DFT results

Calculations on a Ga atom (bonded to 4 O; 3.68 Å from the defect) at interstitial H (charge -1; as a hydroxyl; nearest metals Ga at 2.5 Å, Zn at 2.6 Å, Zn at 2.7 Å, Ga at 2.7 Å and Ga at 3.6 Å) in gallium zinc oxide (amorphous, 1 Ga per 1 Zn) with DFT (r2SCAN) (remark: not checked against measurements; a learned potential made the glass; metals trap two of the electrons; includes a lasting rearrangement of the glass; without the cell's charged background, about 0.2 eV higher per unit of positive charge; with the core hole its sign may differ) yield a Ga 1s XPS binding energy shift (initial-state approximation) referenced to the mean of all Ga sites in the defect-free film of 0.47 eV and an initial-state chemical shift of the Ga 1s XPS binding energy from the same atom's defect-free value of 0.35 eV.
With DFT (r2SCAN), we obtain for a Ga atom (neighbours O at 1.85, 1.90 and 1.92 Å; H at 1.53 Å; nearest metal Zn at 2.90 Å; 1.53 Å from the defect) at an O vacancy holding two H (charge +2; as one H on metal and a hydroxyl; the missing O was bonded to 3 Ga; nearest metals Ga at 1.6 Å, Ga at 2.6 Å, Ga at 3.0 Å, Ga at 3.3 Å and Ga at 3.3 Å) in amorphous Ga-Zn oxide (Ga:Zn = 5:1) (remark: not checked against measurements; a learned potential made the glass; without the cell's charged background, about 0.2 eV higher per unit of positive charge; with the core hole its sign may differ) a Ga 1s XPS binding energy shift (initial-state approximation) referenced to the mean of all Ga sites in the defect-free film of 0.24 eV and an initial-state chemical shift of the Ga 1s XPS binding energy from the same atom's defect-free value of 0.13 eV.
With DFT (r2SCAN), we obtain for a Ga atom (with a share of the trapped electrons; neighbours O at 1.89, 1.90 and 1.99 Å; nearest metal Zn at 2.43 Å; 3.12 Å from the defect) at interstitial H (charge -1; as a hydroxyl; nearest metals Ga at 2.4 Å, Zn at 2.7 Å, Ga at 2.8 Å, Ga at 3.0 Å and Ga at 3.0 Å) in amorphous Ga-Zn oxide (Ga:Zn = 2:1) (remark: not checked against measurements; a learned potential made the glass; metals trap two of the electrons; without the cell's charged background, about 0.2 eV higher per unit of positive charge; with the core hole its sign may differ) a Ga 1s XPS binding energy shift (initial-state approximation) referenced to the mean of all Ga sites in the defect-free film of -0.24 eV and an initial-state chemical shift of the Ga 1s XPS binding energy from the same atom's defect-free value of -0.08 eV.
With DFT (r2SCAN), we obtain for a Ga atom (neighbours O at 1.81, 1.81, 1.83 and 1.91 Å; nearest metal Ga at 2.83 Å) in indium gallium oxide (amorphous, 1 In per 5 Ga) (pristine structure from quench run 6) (remark: not checked against measurements; a learned potential made the glass) a Ga 1s XPS binding energy shift (initial-state approximation) referenced to the mean of all Ga sites in the defect-free film of -0.11 eV.